| crystal | space group | system | method | remark | result |
|---|---|---|---|---|---|
| RhIrSnTe | Pmn2_1 | - | RPBE | −0.41 eV on another face | hydrogen adsorption energy calculated with the RPBE functional -0.18 eV |
| Hf3Si3As2Te | C2/m | (001) facet, slab: large | RPBE | - | hydrogen adsorption energy calculated with the RPBE functional -0.13 eV; RPBE Ead(OH) 0.40 eV; DFT-RPBE adsorption energy of atomic hydrogen minus that of OH -0.53 eV |
| TiCu2P2 | P-3m1 | (01-11) surface, slab: large | RPBE | - | hydrogen adsorption energy calculated with the RPBE functional 0.61 eV; RPBE Ead(CO) -0.54 eV; DFT-RPBE adsorption energy of atomic hydrogen minus that of CO 1.14 eV |
| MnNi6Ge6 | P6/mmm | (10-11) surface, slab: large | RPBE | - | hydrogen adsorption energy calculated with the RPBE functional -0.29 eV; RPBE Ead(CH3) 0.84 eV; DFT-RPBE adsorption energy of atomic hydrogen minus that of CH3 -1.12 eV |
| Fe2NiSi | F-43m | (110) facet | RPBE | - | hydrogen adsorption energy calculated with the RPBE functional -0.56 eV; RPBE Ead(CH3) 0.72 eV; DFT-RPBE adsorption energy of atomic hydrogen minus that of CH3 -1.28 eV |
| Pd3Be2I | I4/mmm | (001) facet | RPBE | - | hydrogen adsorption energy calculated with the RPBE functional 0.60 eV; sulfur adsorption energy calculated with the RPBE functional 1.66 eV; ΔE_H* − ΔE_S* (RPBE) -1.05 eV |
| YIr3B | Cm | (110) facet | RPBE | - | hydrogen adsorption energy calculated with the RPBE functional -1.07 eV; RPBE Ead(NH2) -1.09 eV; DFT-RPBE adsorption energy of atomic hydrogen minus that of NH2 0.02 eV |
| NiIr7 | Fm-3m | (111) facet | RPBE | - | hydrogen adsorption energy calculated with the RPBE functional -0.36 eV; RPBE Ead(OH) 0.46 eV; DFT-RPBE adsorption energy of atomic hydrogen minus that of OH -0.82 eV |
| RbKCaSnO4 | I-4 | (100) facet | RPBE | relaxed again to a volume 9% larger than its try's | hydrogen adsorption energy calculated with the RPBE functional 0.06 eV |
| Heusler Pd2MnIn | - | (110) facet, slab: large | RPBE | - | hydrogen adsorption energy calculated with the RPBE functional -0.21 eV; RPBE Ead(CO) -0.69 eV; DFT-RPBE adsorption energy of atomic hydrogen minus that of CO 0.49 eV |
| NiIn3 | Pnma | (001) facet | RPBE | relaxed again to a volume 9% larger than its try's | hydrogen adsorption energy calculated with the RPBE functional 0.08 eV |
| kagome FeSn | P6/mmm | (0001) facet | RPBE | - | hydrogen adsorption energy calculated with the RPBE functional -0.66 eV; chlorine adsorption energy calculated with the RPBE functional -1.17 eV; ΔE_H* − ΔE_Cl* (RPBE) 0.50 eV |